DFT results

- low-cristobalite SiO₂(101) (single-silanol coverage: 4.9 nm⁻²), band of the Hf-O stretch of OH bonded to Hf (the lower in wavenumber of 2 such; one mode per cell) at the reacting site after the step Hf-O-H* + SiCl4 → Hf-O-SiCl3* + HCl (earlier: HfCl4 binds at O-H and loses Cl as HCl, then H2O replaces the grafted group's Cl with OH, releasing HCl (three times)), 1.6 nm² cell: PBEsol (remark: not checked against measurements; a dipole slope is far from the other methods'; the product may have lower forms; rough, from few k-points) IR intensity per cell summed over both in-plane directions 120 km/mol
- otherwise H-covered Si(001)-2×1, band of the twist of GeH2 bonded to two Si (mixed with the wag of GeH2 bonded to two Si; one mode per cell) at the reacting site before the step Cl* + H* → HCl(g) (with one atom from each of two neighbouring top atoms that aren't dimerised (GeH-Cl and GeH-H); each site atom also has an outer H), 2.4 nm² cell: r2SCAN+rVV10 (remark: not checked against measurements; this method's intensities are noisy on Si and Ge, and weak ones by twofold or more) absolute IR intensity A per cell (E-field perpendicular to the surface) 0.0 km/mol
- hydroxylated α-Al₂O₃(0001) (15.3 bridging OH/nm²), band of the Si-Cl stretch of Cl bonded to Si (mixed with the motion of the slab's own bonds; one mode per cell) at the reacting site after the step O-H* + SiH2Cl2 → O-SiH2Cl* + HCl, 1.4 nm² cell: rev-vdW-DF2 (remark: not checked against measurements; the product may have lower forms; less sure, as it couples to atoms that were held) absolute IR intensity A per cell (E-field perpendicular to the surface) 14 km/mol
- hydroxylated monoclinic HfO2(-111), with 2.3 terminal OH and 2.3 bridging OH per nm², band of the O-H stretch of hydrogen-bonded OH bonded to two Hf (2 modes per cell) at the reacting site before the step OH* + EtSH → SEt* + H2O, 1.3 nm² cell: PBEsol (remark: not checked against measurements) absolute IR intensity A per cell (E-field perpendicular to the surface) 91 km/mol
- β-Si₃N₄(0001) surface terminated with 6.0 NH₂ and 6.0 NH per nm², band of the antisymmetric C-H stretch of CH3 bonded to O (5 modes per cell) at the reacting site after the step N-H* + Hf(OMe)4 → N-Hf(OMe)3* + MeOH, 1.5 nm² cell: PBEsol (remark: not checked against measurements; the product may have lower forms) absolute IR intensity A per cell (E-field perpendicular to the surface) 86 km/mol